CoAlF6 in R-3 / HSE06 / maximum site-projected spin moment 3.348 μB